First-principles data

LAK on r2SCAN geometries run on amorphous InGaZnO4 cooled from the melt at 3 K/ps, Zn atom (bonded to 4 O at 1.88 to 2.01 Å), quenched, defect-free, sample ID 8 (remark: such values missed their lab check; a learned potential made the glass) finished: ⁶⁷Zn quadrupole coupling C_Q (eQV_zz/h) = 21.8 MHz
LAK on r2SCAN geometries run on non-crystalline In–Ga–Zn oxide with [In]:[Ga]:[Zn] = 4:1:1, Zn atom (bonded to 4 O; 2.58 Å from the defect) at interstitial H (charge +1; as a hydroxyl; nearest metals In at 2.3 Å, In at 2.6 Å, Zn at 2.6 Å, In at 2.6 Å and In at 2.8 Å) (remark: such values missed their lab check; a learned potential made the glass) finished: ⁶⁷Zn quadrupole coupling C_Q (eQV_zz/h) = -28.1 MHz
LAK on r2SCAN geometries run on non-crystalline In–Ga–Zn oxide with [In]:[Ga]:[Zn] = 1:3:6, Zn atom (bonded to 4 O and 1 H; to 5 O without the defect; 2.20 Å from the defect) at an O vacancy holding one H (charge -1; as H on metal; the missing O was bonded to 2 Ga and 2 Zn; nearest metals Ga at 1.8 Å, Ga at 2.2 Å, Zn at 2.4 Å, Zn at 2.6 Å and Zn at 2.9 Å) (remark: such values missed their lab check; a learned potential made the glass; metals trap two of the electrons, and in HSE06 such forms are almost never as stable as charge +1) finished: ⁶⁷Zn quadrupole coupling C_Q (eQV_zz/h) = -21.3 MHz
r²SCAN run on amorphous gallium-zinc oxide (1:2 Ga:Zn), Zn atom (bonded to 4 O at 1.93 to 2.12 Å), quenched, defect-free, sample ID 1 (remark: such values missed their lab check; a learned potential made the glass) finished: ⁶⁷Zn quadrupole coupling C_Q (eQV_zz/h) = 19.5 MHz, EFG tensor asymmetry = 0.71
HSE06 on r2SCAN geometries run on amorphous gallium-zinc oxide (1:5 Ga:Zn), Zn atom (bonded to 3 O; 2.92 Å from the defect) at an O vacancy holding one H (charge +1; as H on metal; the missing O was bonded to 1 Ga and 2 Zn; nearest metals Ga at 1.9 Å, Zn at 2.0 Å, Zn at 2.6 Å, Zn at 2.8 Å and Zn at 2.9 Å) (remark: such values missed their lab check; a learned potential made the glass; includes a lasting rearrangement of the glass) finished: ⁶⁷Zn quadrupole coupling C_Q (eQV_zz/h) = 48.5 MHz
LAK on r2SCAN geometries run on non-crystalline In–Ga–Zn oxide with [In]:[Ga]:[Zn] = 5:1:6, Zn atom (bonded to 4 O; 3.30 Å from the defect) at an O vacancy (charge 0; the missing O was bonded to 3 In and 1 Zn; nearest metals In at 1.5 Å, Zn at 1.8 Å, In at 2.3 Å, In at 2.9 Å and Zn at 3.3 Å) (remark: such values missed their lab check; a learned potential made the glass) finished: ⁶⁷Zn quadrupole coupling C_Q (eQV_zz/h) = 18.8 MHz
LAK on r2SCAN geometries run on amorphous indium-zinc oxide (1:5 In:Zn), Zn atom (bonded to 4 O; 3.55 Å from the defect) at interstitial H (charge -1; as H on metal; nearest metals Zn at 1.7 Å, Zn at 1.7 Å, In at 2.7 Å, In at 3.0 Å and Zn at 3.0 Å) (remark: such values missed their lab check; a learned potential made the glass; usually not the lowest form at this charge; the sign means little, as η is near 1) finished: ⁶⁷Zn quadrupole coupling C_Q (eQV_zz/h) = -18.8 MHz
r²SCAN run on amorphous In-Ga-Zn oxide (In:Ga:Zn = 1:1:2), Zn atom (bonded to 4 O; 2.34 Å from the defect) at interstitial H (charge -1; as a hydroxyl; nearest metals Zn at 2.3 Å, Zn at 2.3 Å, Ga at 2.5 Å, Ga at 2.8 Å and In at 3.0 Å) (remark: such values missed their lab check; a learned potential made the glass; metals trap two of the electrons, and in HSE06 such forms are almost never as stable as charge +1) finished: ⁶⁷Zn quadrupole coupling C_Q (eQV_zz/h) = 27.7 MHz, EFG tensor asymmetry = 0.56
HSE06 on r2SCAN geometries run on non-crystalline In–Ga–Zn oxide with [In]:[Ga]:[Zn] = 1:3:2, Zn atom (bonded to 4 O at 1.92 to 2.06 Å), quenched, defect-free, sample ID 4 (remark: such values missed their lab check; a learned potential made the glass) finished: ⁶⁷Zn quadrupole coupling C_Q (eQV_zz/h) = 11.3 MHz
LAK on r2SCAN geometries run on amorphous In-Ga-Zn oxide (In:Ga:Zn = 2:2:1), Zn atom (bonded to 4 O at 1.91 to 2.05 Å), defect-free, quenched sample 4 (remark: such values missed their lab check; a learned potential made the glass) finished: ⁶⁷Zn quadrupole coupling C_Q (eQV_zz/h) = -18.0 MHz
LAK on r2SCAN geometries run on non-crystalline In–Ga–Zn oxide with [In]:[Ga]:[Zn] = 2:3:1, Zn atom (bonded to 5 O; 2.77 Å from the defect) at interstitial H (charge +1; as a hydroxyl; nearest metals Ga at 2.4 Å, Zn at 2.8 Å, In at 2.8 Å, In at 3.4 Å and In at 3.5 Å) (remark: such values missed their lab check; a learned potential made the glass) finished: ⁶⁷Zn quadrupole coupling C_Q (eQV_zz/h) = -33.7 MHz
HSE06 on r2SCAN geometries run on amorphous In-Ga-Zn oxide (In:Ga:Zn = 2:1:3), Zn atom (bonded to 4 O; 3.51 Å from the defect) at an O vacancy (charge +2; the missing O was bonded to 1 In, 1 Ga and 2 Zn; nearest metals Zn at 1.8 Å, In at 2.1 Å, Zn at 2.5 Å, Ga at 2.7 Å and Zn at 3.1 Å) (remark: such values missed their lab check; a learned potential made the glass; includes a lasting rearrangement of the glass) finished: ⁶⁷Zn quadrupole coupling C_Q (eQV_zz/h) = 31.6 MHz
LAK on r2SCAN geometries run on non-crystalline In–Ga–Zn oxide with [In]:[Ga]:[Zn] = 3:1:2, Zn atom (bonded to 4 O at 1.89 to 2.16 Å), quenched, defect-free, sample ID 7 (remark: such values missed their lab check; a learned potential made the glass; the sign means little, as η is near 1) finished: ⁶⁷Zn quadrupole coupling C_Q (eQV_zz/h) = -29.4 MHz
LAK on r2SCAN geometries run on non-crystalline In–Ga–Zn oxide with [In]:[Ga]:[Zn] = 5:1:3, Zn atom (bonded to 4 O; 3.75 Å from the defect) at an O vacancy holding one H (charge +1; as H on metal; the missing O was bonded to 2 In and 1 Zn; nearest metals In at 2.1 Å, In at 2.1 Å, Zn at 2.2 Å, In at 3.2 Å and Zn at 3.2 Å) (remark: such values missed their lab check; a learned potential made the glass; the sign means little, as η is near 1) finished: ⁶⁷Zn quadrupole coupling C_Q (eQV_zz/h) = 15.7 MHz
HSE06 on r2SCAN geometries run on amorphous indium-zinc oxide (1:1 In:Zn), Zn atom (bonded to 4 O; 3.43 Å from the defect) at an O vacancy holding two H (charge +2; as one H on metal and a hydroxyl; the missing O was bonded to 4 In; nearest metals In at 2.0 Å, In at 2.1 Å, In at 2.4 Å, In at 2.6 Å and In at 3.5 Å) (remark: such values missed their lab check; a learned potential made the glass) finished: ⁶⁷Zn quadrupole coupling C_Q (eQV_zz/h) = 13.0 MHz
LAK on r2SCAN geometries run on amorphous indium-zinc oxide (1:3 In:Zn), Zn atom (bonded to 4 O; 3.46 Å from the defect) at an O vacancy holding two H (charge +2; as one H on metal and a hydroxyl; the missing O was bonded to 2 In and 2 Zn; nearest metals Zn at 1.8 Å, Zn at 2.3 Å, In at 2.5 Å, In at 2.6 Å and Zn at 2.8 Å) (remark: such values missed their lab check; a learned potential made the glass) finished: ⁶⁷Zn quadrupole coupling C_Q (eQV_zz/h) = 18.9 MHz
HSE06 on r2SCAN geometries run on amorphous Ga-Zn oxide (Ga:Zn = 2:1), Zn atom (bonded to 4 O at 1.95 to 2.08 Å), defect-free, quenched sample 1 (remark: such values missed their lab check; a learned potential made the glass) finished: ⁶⁷Zn quadrupole coupling C_Q (eQV_zz/h) = -11.2 MHz
r²SCAN run on amorphous In-Ga-Zn oxide (In:Ga:Zn = 4:2:3), Zn atom (bonded to 4 O at 1.92 to 2.05 Å), defect-free, quenched sample 4 (remark: such values missed their lab check; a learned potential made the glass) finished: ⁶⁷Zn quadrupole coupling C_Q (eQV_zz/h) = 25.5 MHz, EFG tensor asymmetry = 0.65
LAK on r2SCAN geometries run on amorphous In-Ga-Zn oxide (In:Ga:Zn = 2:1:1), Zn atom (bonded to 4 O; 3.62 Å from the defect) at an O vacancy holding two H (charge +2; as one H on metal and a hydroxyl; the missing O was bonded to 1 In, 1 Ga and 1 Zn; nearest metals Ga at 1.8 Å, Zn at 2.1 Å, In at 2.1 Å, Ga at 3.0 Å and Zn at 3.6 Å) (remark: such values missed their lab check; a learned potential made the glass; includes a lasting rearrangement of the glass) finished: ⁶⁷Zn quadrupole coupling C_Q (eQV_zz/h) = -35.7 MHz
r²SCAN run on non-crystalline In–Ga–Zn oxide with [In]:[Ga]:[Zn] = 1:2:1, Zn atom (bonded to 4 O at 1.91 to 2.26 Å), quenched, defect-free, sample ID 1 (remark: such values missed their lab check; a learned potential made the glass) finished: ⁶⁷Zn quadrupole coupling C_Q (eQV_zz/h) = 34.3 MHz, EFG tensor asymmetry = 0.28
r²SCAN run on amorphous In-Zn oxide (In:Zn = 1:2), Zn atom (bonded to 4 O at 1.92 to 2.11 Å) (the lower in coupling of 2 such), defect-free, quenched sample 1 (remark: such values missed their lab check; a learned potential made the glass; the sign means little, as η is near 1) finished: ⁶⁷Zn quadrupole coupling C_Q (eQV_zz/h) = -20.7 MHz, EFG tensor asymmetry = 0.98
LAK on r2SCAN geometries run on non-crystalline In–Ga–Zn oxide with [In]:[Ga]:[Zn] = 1:1:4, Zn atom (bonded to 5 O; to 4 O without the defect; 3.49 Å from the defect) at an O vacancy holding two H (charge 0; as two H on metals; the missing O was bonded to 4 Zn; nearest metals Zn at 1.9 Å, Zn at 2.0 Å, Zn at 2.1 Å, Zn at 2.1 Å and Zn at 3.7 Å) (remark: such values missed their lab check; a learned potential made the glass; includes a lasting rearrangement of the glass) finished: ⁶⁷Zn quadrupole coupling C_Q (eQV_zz/h) = 16.8 MHz
LAK on r2SCAN geometries run on amorphous gallium-zinc oxide (1:1 Ga:Zn), Zn atom (bonded to 4 O at 1.88 to 2.07 Å), quenched, defect-free, sample ID 2 (remark: such values missed their lab check; a learned potential made the glass) finished: ⁶⁷Zn quadrupole coupling C_Q (eQV_zz/h) = -23.2 MHz